Calculated properties

Pb2Se5 (space group P1), interstitial Li (Li_i) / r²SCAN+rVV10, against HSE06's band edges / donor level below the CBM: 0.57 eV / acceptor charge transition level referenced to the VBM: 0.14 eV / ionization energy of the deepest defect level, measured from the nearer band edge: 0.14 eV
Ca3Al3SbSi2O14 (space group P321), interstitial Ag / the study of a defect (r²SCAN, against HSE06's band edges) / E_f(defect) at EF = (EV + EC)/2 for the most favorable chemical potentials: 3.14 eV / midgap interstitial formation energy E_form relative to the elemental phase: 3.14 eV